Computed values

At the r2SCAN level, Pmc21 MgZnO2 doped with 1.3×10^21 cm^-3 Mo on Zn sites (6.25% substitution) (ordered alloy, periodic array of neutral dopants, at the undoped r2SCAN lattice, site symmetry 1, no spin-orbit coupling) (remark: not checked against measurements; another form is close in energy, and other methods may prefer it; dopant states pin the Fermi level, so the carrier count is an estimate) shows a magnetic moment per dopant atom of 3.93 μ_B, a local spin moment m_Mo of 2.74 μ_B and a magnetic moment on the ligands of Mo of 0.29 μ_B.
At the r2SCAN level, InGaZnO4 (space group R3m) doped with 1.4×10²¹ cm⁻³ Ce on 11.1% of the In sites (crystal with Ga and Zn in separate layers, periodic array of neutral dopants, at the undoped r2SCAN lattice, no spin-orbit coupling) (remark: not checked against measurements; dopant states pin the Fermi level, so the carrier count is an estimate) shows a magnetic moment per dopant atom of 0.75 μ_B, a local spin moment m_Ce of 0.69 μ_B and a magnetic moment on the ligands of Ce of -0.04 μ_B.